| formula | symmetry | functional | result |
|---|---|---|---|
| Mg₂Ni₂Ga | #15 | DFT-r2SCAN | Ni 3d contribution to N(E_F) in states per eV per Ni atom 0.38; Ga 4s contribution to N(E_F) in states per eV per Ga atom 0.058; Ga 4p contribution to N(E_F) in states per eV per Ga atom 0.47 |
| Hf4GaC2 | Cmcm | DFT-r2SCAN | Hf 5d contribution to N(E_F) in states per eV per Hf atom 0.59; Ga 4s contribution to N(E_F) in states per eV per Ga atom 0.009; Ga 4p contribution to N(E_F) in states per eV per Ga atom 0.18; C 2p contribution to N(E_F) in states per eV per C atom 0.11 |
| SrPd₂Au₄ | #139 | DFT-r2SCAN | Sr 4d contribution to N(E_F) in states per eV per Sr atom 0.30; Pd 4d contribution to N(E_F) in states per eV per Pd atom 0.42; Au 5d contribution to N(E_F) in states per eV per Au atom 0.084 |
| Ca₂Pt₅Si₃ | #72 | DFT-r2SCAN | Ca 3d contribution to N(E_F) in states per eV per Ca atom 0.43; Pt 5d contribution to N(E_F) in states per eV per Pt atom 0.34; Si 3p contribution to N(E_F) in states per eV per Si atom 0.56 |